Calculated properties

C28H24O4 (P-1); r²SCAN+rVV10; hole effective mass at 18 degrees from the direction perpendicular to the bc plane 8.9 m_e; hole effective mass m_h* at 16° from [010] 12 m_e
C14H6CrO6S (P-1); r²SCAN+rVV10; distance to the convex hull 350 meV/atom; E_coh 5.54 eV/atom; mass per unit volume 1.76 g/cm^3